Calculated properties

Mg4In3 (space group P63/m, No. 176); r2SCAN meta-GGA; electronic DOS in a window of about ±0.4 eV centered on the Fermi energy: 0.392 states/eV per atom
Au4Cu4Ge(0 0 1) surface (space group I4/mmm, No. 139), 5.7 Å thick film; r²SCAN+SOC (remark: doubtful); electronic DOS in a window of about ±0.2 eV centered on the Fermi energy: 0.218 states/eV per atom
Ag2CdSiS2Se2 (space group Fmm2); PBEsol+D3; reciprocal of the direction-averaged inverse hole effective mass: 0.667 m_0
BiSbSe2Te (space group R3m, No. 160), freestanding sheet, 1-layer-thick film; r²SCAN+D4; conduction band minimum below the vacuum level: 4.65 eV
Mg2AuAg (space group P4/mmm), Ca substituting for Mg, 1 in 16; DFT (PBEsol); energy of substitution: 0.16 eV
YInSnBr6 (space group P312); HSE06 hybrid DFT; calculated energy band gap: 3.44 eV
Mg2LaY2 (space group Cmcm), (001) surface, 11.0 Å film; DFT (PBEsol); workfunction: 3.44 eV
ZnHgGe2P2As2 (space group P1); HSE06 hybrid DFT; calculated energy band gap: 1.03 eV
BaYSe2F (space group P4/mmm), neutral Y vacancy, 30-atom cell; HSE06 hybrid DFT; calculated largest spacing between adjacent energy levels near the Fermi level: 2.561 eV; calculated energy separation between the highest filled and lowest empty states: 0.000 eV
CoAuSn4 (space group P4/mmm, No. 123); DFT (PBEsol); bulk elastic modulus: 89 GPa
MgAg3Ga3(10-11) surface (space group R-3m, No. 166), 12.6 Å thick film; DFT (PBEsol); workfunction: 4.38 eV
ordered SrPd2In0.5Ga0.5 (space group C2/c, No. 15); PET-OMat-S (machine-learned potential); ΔEf: -0.67 eV atom⁻¹
LaScRhSi2(1 0 0) surface (space group I-4m2, No. 119), 8.3 Å thick film; HSE06 hybrid DFT; electronic DOS in a window of about ±0.2 eV centered on the Fermi energy: 0.443 states/eV per atom
Fr2NiCl6 (space group Fm-3m, No. 225), neutral Cl monovacancy (V_Cl), 36-site supercell; r²SCAN+rVV10; net spin magnetic moment per cell: 1 μ_B; maximum site-projected spin moment: 0.841 μ_B
Ca2MgPAs (space group Cmc21, No. 36); HISS; calculated smallest direct gap: 2.592 eV
Mg5Ga4Al4(1 0 0) surface (space group I4/m, No. 87), 7.7 Å thick film; DFT-LDA (remark: doubtful: it includes the strain energy of another functional's geometry); E_surf: 0.96 J/m^2